formula & symmetry & case & functional & wavenumber of the lowest-lying optical phonon at the Brillouin zone centre (negative if imaginary) [cm^-1] \\
\hline
Ti$_{2}$Ru$_{3}$Al & P4/mmm, tetragonal & +1.2% isotropic strain within the (001) plane & r2SCAN & 111.8 \\